crystal & space group & case & method & minimum optical phonon frequency ω$_{min}$ at the Γ point (imaginary modes negative) [1/cm] \\
\hline
In3GaN3Sb & Amm2 & - & DFT-HSE06 & 59.75 \\
Ni$_{2}$NbGe$_{2}$ & No. 139 & - & DFT-HSE06 & 121.6 \\
MgZrPd$_{2}$ & No. 194 & - & DFT-HSE06 & 66.30 \\
Fe$_{2}$PtMnNi$_{4}$ & No. 123 & - & DFT-r2SCAN & 123.9 \\
YCrRh6 & P4/mmm & - & DFT-PBEsol & 88.62 \\
Au$_{2}$CuSn & No. 225 & - & DFT-PBEsol & 81.14 \\
LaAgOSe & No. 129 & - & DFT-r2SCAN & 41.58 \\
MnAlB & Cmmm & - & MACE-MPA-0 (machine-learned potential) & 148.0 \\
Co$_{3}$Cu$_{4}$ & No. 160 & - & PET-OMat-S (machine-learned potential) & 51.83 \\
Nb$_{2}$RuTi$_{3}$ & No. 194 & - & DFT-r2SCAN & 121.5 \\
urea (CH$_{4}$N$_{2}$O) & - & at 4 GPa & r2SCAN+D3(BJ) & -29.60 \\
Zn$_{2}$MnO$_{3}$ & No. 164 & - & rigid-ion Morse (force field) & 127.2 \\